| compound | symmetry | case | theory | remark | calculated band gap [eV] |
|---|---|---|---|---|---|
| Co2IrHf2 | P4/mbm, no. 127 | - | PBEsol+SOC | - | 0.00 |
| B4CO4 | I-4 | (110) surface, 12.1 Å film | DFT-HSE06 | - | 5.69 |
| La2Sc2Sb2P | I4/mmm | - | DFT-HSE06 | - | 0.00 |
| Cu4Mn3Ge2 | - | (10-10)-oriented film, thickness t ≈ 12 Å (ordered-cell indices), Au substitution at the outermost Cu sites | DFT-HSE06 | - | 0.00 |
| FePSe(001) | P2_1/c, no. 14 | 10.6 Å thick | DFT-HSE06 | - | 1.04 |
| Cd3MgSeTe3(11-20) | P3m1, no. 156 | 4.5 Å thick | DFT-HSE06 | - | 3.16 |
| Al2Ni4Hf4SbAs | I-4, no. 82 | - | DFT-HSE06 | - | 0.71 |
| Ga5PAs2Sb2 | Cm | (010) surface, 8.2 Å film | HISS | - | 1.72 |
| Ta4C2SbAs | P-6m2 | (11-20) surface, 8.3 Å film | DFT-r2SCAN | - | 0.00 |
| GaVTa | Imma, no. 74 | - | DFT-HSE06 | - | 0.00 |
| Al2Ga3N2P3(100) | I-4m2, no. 119 | 7.2 Å thick | HSE12s | doubtful: the cells may differ in a second way, such as a distortion that only some of them made, so their differences needn't come from the stated change | 1.31 |
| CaGa4 | I4/mmm | (100) surface, 8.6 Å film | DFT-PBEsol | - | 0.00 |
| HgZn2MgSeTe3 | Pm, no. 6 | - | DFT-HSE06 | - | 1.56 |
| Cu4Pt2La3 | - | (001)-oriented film, approximately 8 Å in thickness, {10-11}-oriented with respect to the parent hexagonal axes | DFT-HSE06 | - | 0.00 |
| Nd2LiO3H(010) | Immm, no. 71 | 7.3 Å thick | DFT-r2SCAN | - | 1.10 |
| MnAgBr3(010) | C2/m, no. 12 | 12.2 Å thick | PBEsol+DMFT | - | 3.23 |
| L12 PtNi3 | Pm-3m | (311) surface, 5.4 Å film | DFT-PBEsol | - | 0.00 |
| Ca6SeTe5 | C2/m | (010) surface, 13.2 Å film | DFT-HSE06 | - | 2.24 |
| Cu3CoSc4 | P4/mmm, no. 123 | - | HISS | - | 0.00 |
| CuAgCaSi2(100) | I-4m2, no. 119 | 4.1 Å thick | DFT-HSE06 | - | 0.00 |
| GaScN2(010) | Cm, no. 8 | 8.4 Å thick | HISS | - | 3.22 |
| TiZr2Mg2(110) | I4/mmm, no. 139 | 4.3 Å thick | r2SCAN+D3(BJ)-ATM | - | 0.00 |
| NiYbC2(010) | Amm2, no. 38 | 4.5 Å thick | DFT (LDA) | 4f levels left out | 0.36 |
| GaNiTa | - | (110)-oriented film, t ≈ 12 Å, outermost Ga atoms replaced with Al | HISS+SOC | - | 0.00 |